First-principles data

compound & symmetry & method & remark & result \\
\hline
ordered W₀.₅Mo₀.₅O₃ & Pmn2₁ & r2SCAN+D4 & - & mean atomic volume 12.5 Å3/atom \\
ordered Cd₀.₅Zn₀.₅Se₀.₅S₀.₅ & Pca2₁ & r2SCAN+rVV10 & - & mean atomic volume 23.6 Å3/atom \\
NiGeTe & P2₁3 & r2SCAN meta-GGA & - & mean atomic volume 18.6 Å3/atom \\
Mg32PtV7O40 & P2/m & r2SCAN+U & the magnetic order is undecided & largest local moment 2.24 μB; saturation magnetisation μ_0M_s 0.05 T; energy of the lowest non-ferromagnetic order relative to the ferromagnetic state -36 meV per magnetic atom \\